Computed values

Within TASK, MgKP [P4/nmm] is found to have a calculated excess of the least direct gap over the band gap in TASK of 0.04 eV.
silver metagermanate [P2$_1$2$_1$2$_1$] was studied in TASK, where its calculated excess of the least direct gap over the band gap in TASK equals 0.02 eV.
Within TASK, YLi$_3$As$_2$ [P-3m1] is found to have a calculated excess of the least direct gap over the band gap in TASK of 1.10 eV.
Within TASK, Ta$_4$TiBa$_3$O$_{15}$ [Pc] is found to have a calculated excess of the least direct gap over the band gap in TASK of 0.35 eV.
ScLaTeO$_6$ [P312] was studied in TASK, where its calculated excess of the least direct gap over the band gap in TASK equals 0.03 eV.
SrO$_3$ [Aea2] was studied in TASK, where its calculated excess of the least direct gap over the band gap in TASK equals 0.00 eV.
BaCu2Se2 [I4/mmm] was studied in TASK, where its calculated excess of the least direct gap over the band gap in TASK equals 0.00 eV.
Within TASK, TaRb$_2$F$_7$ [Pmmn] is found to have a calculated excess of the least direct gap over the band gap in TASK of 0.00 eV.
Within TASK, tritin tetroxide [P2$_1$/c] is found to have a calculated excess of the least direct gap over the band gap in TASK of 0.07 eV.
Rb2TiO3 [Cmce] was studied in TASK, where its calculated excess of the least direct gap over the band gap in TASK equals 0.01 eV.
CdCu$_2$GeSeS$_3$ [Cm] was studied in TASK, where its calculated excess of the least direct gap over the band gap in TASK equals 0.00 eV.
SnZrO$_4$ [P2/c] was studied in TASK, where its calculated excess of the least direct gap over the band gap in TASK equals 0.19 eV.